Simulation summary

At the ωB97M-V/SMD//B3LYP-D4 with no outer waters level, the anation of aqueous [MoF6(H2O)] by F⁻ to give [MoF7]⁻ and H2O (remark: this method missed its lab check; the method's mean absolute error on like measurements is 8.1 log units) shows a log10 of the binding constant at 25 °C of 23.2 and a standard Gibbs energy of reaction at 25 °C of -132.3 kJ/mol. According to r²SCAN-D4/SMD//B3LYP-D4 with 12 explicit outer waters, [IrCl4(H2O)2]⁻ + Cl⁻ = [IrCl5(H2O)]²⁻ + H2O (aqueous) (remark: the same calculation in ωB97M-V/SMD missed its lab check; the method's mean absolute error on like measurements is 1.9 log units) has a log10 of the binding constant at 25 °C of -2.4. At the ωB97M-V/SMD//B3LYP-D4 with no outer waters level, the aqueous equilibrium [Y(H2O)8]³⁺ + HPO4²⁻ ⇌ [Y(HPO4)(H2O)8]⁺ (ligand, in any protonation state: phosphate) (remark: this method missed its lab check; the method's mean absolute error on like measurements is 8.1 log units) shows a log10 of the binding constant at 25 °C of 12.7 and a standard Gibbs energy of reaction at 25 °C of -72.5 kJ/mol. At the r²SCAN-D4/SMD//B3LYP-D4 with 12 explicit outer waters level, the replacement of H2O by F⁻ in aqueous [FeF5(H2O)]²⁻ to form [FeF6]³⁻ (remark: the same calculation in ωB97M-V/SMD missed its lab check; the method's mean absolute error on like measurements is 1.9 log units) shows a log10 of the binding constant at 25 °C of -2.5. At the PBE0-D3(BJ)/SMD//B3LYP-D4 with no outer waters level, the reaction [Ru(H2O)6]²⁺ + C3H4N2 ⇌ [Ru(C3H4N2)(H2O)5]²⁺ + H2O in aqueous solution (ligand, in any protonation state: imidazole) (remark: the same calculation in ωB97M-V/SMD missed its lab check; the method's mean absolute error on like measurements is 8.8 log units) shows a log10 of the binding constant at 25 °C of 11.2. At the ωB97M-V/C-PCM//B3LYP-D4 with no outer waters level, [CrF2(H2O)4]⁺(aq) + F⁻(aq) ⇌ [CrF3(H2O)3](aq) + H2O (remark: the same calculation in ωB97M-V/SMD missed its lab check; a structure keeps a stray imaginary mode) shows a log10 of the binding constant at 25 °C of 18.9. According to PBE0-D3(BJ)/SMD//B3LYP-D4 with no outer waters, C3H2O4²⁻ binding to [Au(H2O)4]³⁺ in water to give [Au(C3H3O4)(OH)(H2O)2]⁺ with release of H2O (ligand, in any protonation state: malonate) (remark: the same calculation in ωB97M-V/SMD missed its lab check; the method's mean absolute error on like measurements is 8.8 log units) has a log10 of the binding constant at 25 °C of 44.6. According to r²SCAN-D4/SMD//B3LYP-D4 with 12 explicit outer waters, the reaction [Zn(H2O)6]²⁺ + C2H3N3 ⇌ [Zn(C2H3N3)(H2O)5]²⁺ + H2O in aqueous solution (ligand, in any protonation state: 1,2,3-triazole) (remark: the same calculation in ωB97M-V/SMD missed its lab check; the method's mean absolute error on like measurements is 1.9 log units) has a log10 of the binding constant at 25 °C of 1.7. According to r²SCAN-D4/SMD//B3LYP-D4 with no outer waters, [Mn(H2O)6]²⁺ + HPO4²⁻ = [Mn(HPO4)(H2O)5] + H2O (aqueous) (ligand, in any protonation state: phosphate) (remark: the same calculation in ωB97M-V/SMD missed its lab check; the method's mean absolute error on like measurements is 8.8 log units) has a log10 of the binding constant at 25 °C of 13.2. According to r²SCAN-D4/SMD//B3LYP-D4 with 12 explicit outer waters, the reaction [Zn(H2O)6]²⁺ + C3H4N2 ⇌ [Zn(C3H4N2)(H2O)5]²⁺ + H2O in aqueous solution (ligand, in any protonation state: pyrazole) (remark: the same calculation in ωB97M-V/SMD missed its lab check; the method's mean absolute error on like measurements is 1.9 log units) has a log10 of the binding constant at 25 °C of 3.3. At the PBE0-D3(BJ)/SMD//B3LYP-D4 with 12 explicit outer waters level, [ZrF3(H2O)5]⁺(aq) + F⁻(aq) ⇌ [ZrF4(H2O)4](aq) + H2O (remark: the same calculation in ωB97M-V/SMD missed its lab check; the method's mean absolute error on like measurements is 2.2 log units) shows a log10 of the binding constant at 25 °C of 7.4. At the PBE0-D3(BJ)/SMD//B3LYP-D4 with no outer waters level, the displacement of one H2O from aqueous [Ir(H2O)6]³⁺ by Cl⁻ to form [IrCl(H2O)5]²⁺ (remark: the same calculation in ωB97M-V/SMD missed its lab check; the method's mean absolute error on like measurements is 8.8 log units; a structure keeps a stray imaginary mode) shows a log10 of the binding constant at 25 °C of 17.4. At the PBE0-D3(BJ)/SMD//B3LYP-D4 with 12 explicit outer waters level, the binding of C2H8N2 to [Au(H2O)4]³⁺ in water to give [Au(C2H8N2)(H2O)2]³⁺ and 2 H2O (ligand, in any protonation state: ethylenediamine) (remark: the same calculation in ωB97M-V/SMD missed its lab check; the method's mean absolute error on like measurements is 2.2 log units; a structure keeps a stray imaginary mode) shows a log10 of the binding constant at 25 °C of 30.8. According to PBE0-D3(BJ)/SMD//B3LYP-D4 with no outer waters, the aqueous equilibrium [Cu(H2O)4]⁺ + HS⁻ ⇌ [Cu(HS)(H2O)] + 3 H2O (ligand, in any protonation state: sulfide) (remark: the same calculation in ωB97M-V/SMD missed its lab check; the method's mean absolute error on like measurements is 8.8 log units) has a log10 of the binding constant at 25 °C of 21.3. At the ωB97M-V/SMD//B3LYP-D4 with 12 explicit outer waters level, the reaction [Ga(H2O)6]³⁺ + H2NSO3⁻ ⇌ [Ga(H2NSO3)(H2O)5]²⁺ + H2O in aqueous solution (ligand, in any protonation state: sulfamate) (remark: this method missed its lab check; the method's mean absolute error on like measurements is 1.8 log units) shows a log10 of the binding constant at 25 °C of -1.4 and a standard Gibbs energy of reaction at 25 °C of 8.2 kJ/mol. According to PBE0-D3(BJ)/SMD//B3LYP-D4 with no outer waters, the ligand exchange [Pt(H2O)4]²⁺ + C3H2O4²⁻ ⇄ [Pt(C3H2O4)(H2O)2]⁰ + 2 H2O in aqueous medium (ligand, in any protonation state: malonate) (remark: the same calculation in ωB97M-V/SMD missed its lab check; the method's mean absolute error on like measurements is 8.8 log units; a structure keeps a stray imaginary mode) has a log10 of the binding constant at 25 °C of 27.4. According to ωB97M-V/C-PCM//B3LYP-D4 with no outer waters, the solution-phase equilibrium C2H3O2⁻ + [Ru(H2O)6]²⁺ ⇌ [Ru(C2H3O2)(H2O)5]⁺ + H2O (solvent: water) (ligand, in any protonation state: acetate) (remark: the same calculation in ωB97M-V/SMD missed its lab check) has a log10 of the binding constant at 25 °C of 13.0. According to r²SCAN-D4/SMD//B3LYP-D4 with no outer waters, the complexation equilibrium [Cu(H2O)6]²⁺ + C4H4NO2⁻ ⇌ [Cu(C4H4NO2)(H2O)4]⁺ + 2 H2O in water (ligand, in any protonation state: succinimidate) (remark: the same calculation in ωB97M-V/SMD missed its lab check; the method's mean absolute error on like measurements is 8.8 log units) has a log10 of the binding constant at 25 °C of 15.7. According to LC-ωPBE-D3(BJ)/SMD//B3LYP-D4 with no outer waters, the reaction [Fe(H2O)6]³⁺ + C3H3N2⁻ ⇌ [Fe(C3H4N2)(OH)(H2O)4]²⁺ + H2O in aqueous solution (ligand, in any protonation state: pyrazole) (remark: the same calculation in ωB97M-V/SMD missed its lab check; the method's mean absolute error on like measurements is 8.8 log units) has a log10 of the binding constant at 25 °C of 32.3. At the PBE0-D3(BJ)/SMD//B3LYP-D4 with no outer waters level, the displacement of one H2O from aqueous [TiF(H2O)5]³⁺ by F⁻ to form [TiF2(H2O)4]²⁺ (remark: the same calculation in ωB97M-V/SMD missed its lab check; the method's mean absolute error on like measurements is 8.8 log units) shows a log10 of the binding constant at 25 °C of 35.5. According to LC-ωPBE-D3(BJ)/SMD//B3LYP-D4 with no outer waters, the replacement of H2O by F⁻ in aqueous [MoF5(H2O)]²⁻ to form [MoF6]³⁻ (remark: the same calculation in ωB97M-V/SMD missed its lab check; the method's mean absolute error on like measurements is 8.8 log units) has a log10 of the binding constant at 25 °C of 7.5. According to ωB97M-V/SMD//B3LYP-D4 with 12 explicit outer waters, the reaction [Co(H2O)6]²⁺ + C3H3NS ⇌ [Co(C3H3NS)(H2O)5]²⁺ + H2O in aqueous solution (ligand, in any protonation state: thiazole) (remark: this method missed its lab check; the method's mean absolute error on like measurements is 1.8 log units) has a log10 of the binding constant at 25 °C of 5.0 and a standard Gibbs energy of reaction at 25 °C of -28.3 kJ/mol. According to LC-ωPBE-D3(BJ)/SMD//B3LYP-D4 with no outer waters, the complex-formation equilibrium Ru(C2O4)(H2O)4⁺ + C2O4²⁻ = Ru(C2O4)2(H2O)2⁻ + 2 H2O in aqueous medium (ligand, in any protonation state: oxalate) (remark: the same calculation in ωB97M-V/SMD missed its lab check; the method's mean absolute error on like measurements is 8.8 log units) has a log10 of the binding constant at 25 °C of 20.1. At the PBE0-D3(BJ)/SMD//B3LYP-D4 with no outer waters level, the reaction [Fe(H2O)6]³⁺ + NCS⁻ ⇌ [Fe(NCS)(H2O)5]²⁺ + H2O in aqueous solution (ligand, in any protonation state: thiocyanate) (remark: the same calculation in ωB97M-V/SMD missed its lab check; the method's mean absolute error on like measurements is 8.8 log units) shows a log10 of the binding constant at 25 °C of 14.4.